{"formula": "ZrSe2Cl2", "case": "2D sheet", "xc": "v2-sregTM", "electron affinity χ [eV]": 4.49}
{"formula": "Cd4SnS4Se (11-20)", "sg": "R3m, #160", "case": "7.8 Å thick film", "xc": "PBEsol", "electron affinity χ [eV]": 4.43}
{"formula": "Ga2Al2P3As", "sg": "P3m1", "case": "(11-20) surface, 7.8 Å film", "xc": "LDA", "electron affinity χ [eV]": 4.06}
{"formula": "Hg2ZnS3 (010)", "sg": "Cmc21, #36", "case": "10.5 Å thick film", "xc": "rMS-RPBEl", "electron affinity χ [eV]": 4.43}
{"formula": "ScIn2N3 (11-20)", "sg": "P3m1, #156", "case": "5.2 Å thick film", "xc": "PBEsol", "electron affinity χ [eV]": 3.88}
{"formula": "Cd2HgTe3 (010)", "sg": "Cmc21, #36", "case": "11.9 Å thick film", "xc": "PBEsol", "electron affinity χ [eV]": 4.19}
{"formula": "In4AlPSb4 (100)", "sg": "Imm2, #44", "case": "8.9 Å thick film", "xc": "WC", "electron affinity χ [eV]": 3.73}
{"formula": "Zr2TiS3Se3", "sg": "Cm, #8", "case": "2D sheet, 2 monolayers", "xc": "rVV10", "electron affinity χ [eV]": 5.60}